Crystal; Symmetry; System; Method; Surface energy σ [J/m²]; measured
Cu₂Mg₂Ca₃Sb₄ (101̄1) surface; P3̄m1; Cu termination above Sb, Ca, Mg and Sb; r2SCAN+rVV10; 0.8; -
Ga₂Ca₅Sb₆ (010) surface; Pbam; half a layer of Ca termination above Ca and Sb; r2SCAN+rVV10; 0.8; -
Hg₂Y (101̄1) surface; P6/mmm; Hg termination above Y; r2SCAN meta-GGA; 0.8; -
C₄H₁₄CdCl₄N₂ (010) surface; P2₁/c; Cl termination above H; r2SCAN+rVV10; 0.2; -
TiNbO4; I41md; (100) surface, ending in O over TiNbO2; r2SCAN+U; 0.8; -
Ho2Au2Sn; P42/mnm; (101) surface, ending in Au over Ho; r2SCAN meta-GGA; 1.1; -
B2 AgLa (100) surface; -; half a layer of Ag termination above La; r2SCAN meta-GGA; 1.0; -
Sn₂PtSr₂ (201̄) surface; C2/m; Sr termination above Sr and Sn; r2SCAN meta-GGA; 0.5; -
Cu₂Mg₂Sr₃As₄ (101̄2) surface; P3̄m1; half a layer of Sr termination above Cu; r2SCAN meta-GGA; 0.7; -
FeB (001) surface; Cmcm; FeB termination above FeB; r2SCAN meta-GGA; 3.2; -
Zn₄RuY₂ (110) surface; P4/nmm; half a layer of YZn₂ termination above Zn; r2SCAN meta-GGA; 1.5; -
ZnPr₂BaO₅ (101) surface; I4/mcm; half a layer of O termination above Pr; r2SCAN meta-GGA; 1.2; -
SnPtCa (001) surface; Pnma; Ca termination above Pt; r2SCAN meta-GGA; 1.1; -
YbTl; Pm-3m; (111) surface, ending in half a plane of Tl over Yb; r2SCAN meta-GGA; 0.9; -
L12 Cu₃Pd (110) surface; Pm3̄m; half a layer of Cu termination above PdCu; r2SCAN meta-GGA; 1.8; -
Sn₇Ni₂Nd₃ (010) surface; Cmmm; half a layer of NdSn termination above 2 Sn; r2SCAN meta-GGA; 1.0; -
Sn₂Hf₃S₈ (100) surface; C2/m; Sn termination above 4 S; r2SCAN meta-GGA; 0.1; -
alpha-ZrS₂O₈ (001) surface; -; half a layer of O termination above O, SO₂, O, Zr, S, O, 2 O, 2 O, O, S, Zr, O, SO₂, O and 2 O; r2SCAN meta-GGA; 0.3; -
ThNi2B2C; I4/mmm; (101) surface, ending in half a plane of Th over Ni; r2SCAN meta-GGA; 2.0; -
Sn₂KBr₅ (101) surface; I4/mcm; half a layer of Br termination above Br and Sn; r2SCAN+rVV10; 0.2; -
Zr (101̄0) surface; P6₃/mmc; Zr termination above 2 Zr; r2SCAN meta-GGA; 1.7; Zr (α (hcp), P63/mmc): mean surface energy 1.9 J/m²
ZnRuCoNb (100) surface; F4̄3m; half a layer of CoRu termination above NbZn; r2SCAN meta-GGA; 2.7; -
AgMg₂Sr (100) surface; Cmcm; AgMg2Sr termination above AgMg2Sr; r2SCAN meta-GGA; 0.7; -
Ruddlesden-Popper Zn₂K₃F₇ (101) surface; -; half a layer of K termination above F, K and F; r2SCAN meta-GGA; 0.5; -
Au2Ga2Sn; P63/mmc; (10-10) surface, ending in half a plane of Sn over AuGa; r2SCAN meta-GGA; 0.7; -
AgBaSF (101) surface; P4/nmm; Ba termination above AgF; r2SCAN meta-GGA; 0.7; -
SnZnTb (101̄0) surface; P6₃/mmc; half a layer of Tb termination above ZnSn; r2SCAN meta-GGA; 1.4; -
Ba5Bi3; P63/mcm; (10-11) surface, ending in Bi over half a plane of Ba and Ba; r2SCAN+rVV10; 0.7; -
2H-MoTe2; P63/mmc; (0001) surface, ending in Te over Mo; r2SCAN+rVV10; 0.2; -
monoclinic VTe₂ (401̄) surface; -; Te termination above Te, V, Te and V; r2SCAN+rVV10; 0.4; -
Ir₂B₃ (0001) surface; P6₃/mmc; half a layer of B termination above Ir; r2SCAN meta-GGA; 2.3; -
monoclinic SnCsCl₃ (011) surface; P2₁/c; Cl termination above Cl and 2 Cs; r2SCAN+rVV10; 0.2; -